DFT results

Formula	Symmetry	System	Theory	Remark	Result
Al₂PAs	P4̄m2, No. 115	-1% uniaxial strain along [110]	GFN1-xTB (tight binding)	-	strain energy per atom 0.387 meV/atom; tension-positive uniaxial stress -0.564 GPa
B₃NPAs	P3m1, No. 156	-	r²SCAN	-	volume 10.5 Å³/atom
Cs2AgBiBr6	Fm-3m	-2.4% biaxial strain in the (001) plane	PBE	-	volume 36.8 Å³/atom
Na₂GeO₃	Cmc2₁, No. 36	-	r²SCAN	-	CBM effective mass 0.43 m_0
Sr₂ZrTiO₆	Pmm2, No. 25	on the lattice of Ba2ZrTiO6	PBE	-	average distance from each atom to its closest neighbor 2.104 Å; average of the 12 shortest interatomic distances from the Sr site 2.949 Å
hexagonal Ag2O	P-3m1	+4.5% biaxial strain in the (0001) plane	LDA (VWN)	-	mean density of states in a window of roughly ±0.2 eV centred on EF 0.553 states/eV per atom; average vF 4.059 10⁵ m/s
K₂Ca₂Cl₅Br	Cmmm, No. 65	-	rev-vdW-DF2	without LO-TO splitting	top zone-centre optical mode 287 cm-1
Ta5MoN6	Pmm2	-	revTPSS	doubtful: it includes the strain energy of another functional's geometry	ΔHf -1.06 eV per atom
Zr₆MnTe₂	P6̄2m, No. 189	-1.5% biaxial strain in the (10-10) plane	PET-OMat-S (machine-learned potential)	-	strain energy per atom 4.837 meV/atom; mean biaxial stress (tension positive) -2.441 GPa
TiVO₄	Pnc2, No. 30	-3% uniaxial strain along [001], other dimensions held	r²SCAN	-	magnetization M 0.17 Bohr magnetons per atom
Ru2Co2CuAl3	P2/m	-	PBE	-	ΔHf -0.35 eV per atom
GeAs2S2Te2	Imm2	at 1 GPa	r²SCAN	-	volume 24.6 Å³/atom
GaAlO₃	R3̄, No. 148	+1.5% biaxial strain in the (0001) plane	PBE+D3(BJ)	-	volume 9.6 Å³/atom
W₃Mo₃Co₇	R3m, No. 160	-	LDA	-	magnetization M 0.06 Bohr magnetons per atom
Mg2Au3Zn	R-3m	-	PBE	without LO-TO splitting	top zone-centre optical mode 281 cm-1
VMoSe₂	P3̄m1, No. 164	-	r²SCAN	doubtful	mean density of states in a window of roughly ±0.2 eV centred on EF 0.836 states/eV per atom; average vF 3.958 10⁵ m/s